Calculations on AlFe₂Ge (Fm3̄m, no. 225) with mBEEF yield an enthalpy of formation of -0.22 eV/atom.
Calculations on GeKP (P3m1, no. 156) with DFT-PBEsol yield an enthalpy of formation of -0.30 eV/atom.
Calculations on BaGa₄Sr (P6/mmm, no. 191) with DFT-HSE06 (remark: doubtful: it includes the strain energy of another functional's geometry) yield an enthalpy of formation of -0.52 eV/atom.
Calculations on AgBaSc₂Zn (I4mm, no. 107) with AM05 yield an enthalpy of formation of -0.01 eV/atom.
Calculations on F₂INa (P6₃/mmc, no. 194) with DFT-PBEsol yield an enthalpy of formation of -1.81 eV/atom.
Calculations on cubic perovskite F₃RbV with DFT-r2SCAN yield an enthalpy of formation of -3.10 eV/atom.
With DFT-r2SCAN, we obtain for GePdSiV (Pmn2₁, no. 31) an enthalpy of formation of -0.23 eV/atom.
Calculations on BaCaAgAu2 (I-4m2) with r2SCAN-L (remark: doubtful: it includes the strain energy of another functional's geometry) yield an enthalpy of formation of -0.63 eV/atom.
With DFT-PBEsol, we obtain for Zr2Ti2SnSb (I4mm) an enthalpy of formation of -0.61 eV/atom.
Calculations on Ni₄PdPt₃ (I4/mmm, no. 139) with DFT-r2SCAN yield an enthalpy of formation of -0.10 eV/atom.
With rev-vdW-DF2, we obtain for Hg₂Si₂Sr (I4/mmm, no. 139) an enthalpy of formation of -0.04 eV/atom.
Calculations on Hg₂MgPb₂S₅ (Imm2, no. 44) with r2SCAN+SOC yield an enthalpy of formation of -0.54 eV/atom.
Calculations on C₃Ta₂Zr₄ (P3m1, no. 156) with SevenNet-0 (machine-learned potential) yield an enthalpy of formation of -0.64 eV/atom.
Calculations on Cu₃Ti (Fm3̄m, no. 225) with DFT-PBEsol yield an enthalpy of formation of -0.08 eV/atom.
Calculations on Au₂LaSb₂Sr (P3̄m1, no. 164) with OFR2 (remark: doubtful: it includes the strain energy of another functional's geometry) yield an enthalpy of formation of -0.97 eV/atom.
With DFT (LDA), we obtain for Al4As3Bi (P-43m) an enthalpy of formation of -0.29 eV/atom.